Simulation summary

Task: estimate the DFT (r2SCAN) result for CaAg4Ga (space group #216).
Answer: Vzz(Ca) 0.00 ×10²¹ V/m², Vzz(Ag) -9.07 ×10²¹ V/m², ηQ(Ag) 0.00 and Vzz(Ga) 0.00 ×10²¹ V/m²

Task: estimate the r2SCAN+rVV10 result for C10H13NO4 (space group #2).
Answer: Vzz(N) -4.82 ×10²¹ V/m², ηQ(N) 0.57, modulus of the nitrogen nuclear quadrupole coupling e²Qq/h 2.38 MHz and maximum nitrogen nuclear quadrupole resonance (NQR) frequency 2.13 MHz